Calculated properties

hexagonal intermetallic PdNi<sub>5</sub> in P-62m by SevenNet-0 (machine-learned potential) (remark: without LO-TO splitting) -> highest phonon wavenumber at q = 0 (without LO–TO splitting) 279 cm⁻¹
IrGe2 in Fm-3m by PET-OMAD-S (machine-learned potential) (remark: without LO-TO splitting) -> highest phonon wavenumber at q = 0 (without LO–TO splitting) 185 cm⁻¹
tetragonal intermetallic Y<sub>3</sub>Ru<sub>2</sub>Au in P4/mmm by DFT-PBEsol (remark: without LO-TO splitting) -> highest phonon wavenumber at q = 0 (without LO–TO splitting) 214 cm⁻¹
francium potassium yttrium bromide Fr2KYBr6 in #225 by PET-MAD-S 1.6+D3(BJ) (machine-learned potential) (remark: without LO-TO splitting) -> highest phonon wavenumber at q = 0 (without LO–TO splitting) 197 cm⁻¹
tetragonal intermetallic HfZrNb<sub>2</sub>Sn<sub>2</sub> in I4mm by PET-OMat-S (machine-learned potential) (remark: without LO-TO splitting) -> highest phonon wavenumber at q = 0 (without LO–TO splitting) 230 cm⁻¹
V5Al3 in I4/mmm by PET-OMAD-S (machine-learned potential) (remark: without LO-TO splitting) -> highest phonon wavenumber at q = 0 (without LO–TO splitting) 399 cm⁻¹
monoclinic intermetallic Nb<sub>4</sub>Pt in C2/m by SevenNet-0 (machine-learned potential) (remark: without LO-TO splitting) -> highest phonon wavenumber at q = 0 (without LO–TO splitting) 170 cm⁻¹
tetragonal intermetallic V<sub>4</sub>W<sub>3</sub> in I4/mmm by DFT-PBEsol (remark: without LO-TO splitting) -> highest phonon wavenumber at q = 0 (without LO–TO splitting) 313 cm⁻¹